Computed values

[vdW-DF3-opt1] Ga₄SiGeSe₂ (I-4) (remark: doubtful: it includes the strain energy of another functional's geometry): energy of mixing from Ga2GeSe and Ga2SiSe in the I-42d structure = 0.429 meV/atom
[rev-vdW-DF2] LaIr₂SnSb (100) (P4/nmm), 6.6 Å thin film: work function = 4.1 eV
[rVV10] Cu2SnCl6 (R3), sheet, 1 layer: electron affinity = 5.7 eV
[r2SCAN+SOC] SrPdZnGe₂ (I-4m2): density of states within about 0.2 eV of the Fermi level = 0.322 states/eV per atom
[PBEsol+DMFT] Sc₃Ni₇B₂ (C2/m): largest lasting moment of a d shell in the paramagnet = 0.091 μB, largest instantaneous moment of a d shell = 1.038 μB
[hybrid DFT (HSE06)] Ta₂Ni₃ (100) (P4/nmm), 9.4 Å thin film: work function = 4.2 eV
[DFT (r2SCAN)] Ta₂Ir₂AlSb (Fdd2), neutral point defect Sbᵢ, relative to the pure elements, supercell of 24 atoms: formation energy = 3.8 eV
[hybrid DFT (HSE06)] Mn₂Ga₅, (100)-oriented slab, thickness ~9 Å, Sn replacing the outermost Ga atoms: calculated band gap = 0.0 eV
[r2SCAN+D3(BJ)] Sc₄RhCu₂Ga (10-10) (R-3m), 5.3 Å thin film: work function = 3.4 eV
[DFT-PBEsol] orthorhombic BVO (010), 17.8 Å thin film: calculated smallest direct gap = 2.480 eV
[rMS-RPBEl] Pt5NiCu6 (Immm), (001) surface, 11.4 Å film (remark: doubtful: it includes the strain energy of another functional's geometry): surface energy = 1.8 J/m2
[mBJ] CsKOs₂F₁₂ (R-3m): calculated band gap = 3.7 eV
[N12] hexagonal magnesium diboride, point defect Na_Mg, 1 in every 8 substituted: density of states within about 0.4 eV of the Fermi level = 0.234 states/eV per atom
[r2SCAN+D4] antifluorite potassium polonide: electron effective mass = 0.27 m_e
[HSE12s] Pd₂AuBi, (110)-oriented slab, thickness ~9 Å, Pt replacing the outermost Au atoms: calculated band gap = 0.0 eV
[MACE-MPA-0 (machine-learned potential)] Cd₂Hg₂ZnSe₅ (Cm): bulk modulus = 42 GPa
[hybrid DFT (HSE06)] La₃CuGeS₇ (P6₃), point defect Ag_Cu, 1 in every 4 substituted: calculated widest gap near the Fermi level = 2.731 eV, calculated gap between filled and empty levels = 2.731 eV [measured: undoped La3CuGeS7 (hexagonal, P63): band gap = 2.57 eV (approximate value)]
[DFT (r2SCAN)] CdHg₂Te₃ (Cc): formation energy = -0.3 eV/atom
[DFT (LDA)] Nb₂Ru (I4/mmm) (remark: doubtful: it includes the strain energy of another functional's geometry): formation energy = -0.1 eV/atom
[optPBE-vdW] TiRu5Si4 (P4/mmm), Bi substituting for Si (site 2 of 2), 1 in 16 (remark: doubtful: it includes the strain energy of another functional's geometry): substitution energy = 3.9 eV
[DFT-PBEsol] Zr₂Pt₂AlBi (110) (I-42d), 8.9 Å thin film: surface energy = 1.8 J/m2
[hybrid DFT (HSE06)] FrNaH₂ (100) (P4/nmm), 13.5 Å thin film: calculated smallest direct gap = 3.344 eV
[DFT-PBEsol] K₂UF₆ (potassium hexafluorouranate(IV)) (P-62m): largest spin moment on one atom = 1.671 μB
[PBEsol+SOC] TiAu3Zn2 (P4/mmm), (110) surface, 4.3 Å film: work function = 4.5 eV